Compound	System	Theory	Remark	Permeation activation energy EP (maximum along the most favorable pathway through the glass, measured from the free gas) [eV]	Migration barrier from the lowest-energy site to the highest saddle point on the most favorable path through the glass [eV]
low-density amorphous SiO₂	one Cl2 molecule, at one cell's limiting aperture, a ring window of 9 Si and 9 O atoms, centered 2.3 Å from the closest atom of the undeformed glass, nearest contact Cl–O 2.68 Å	rev-vdW-DF2 on r²SCAN+rVV10 geometries	not checked against measurements; the glass is a bond-switching model	0.86	1.28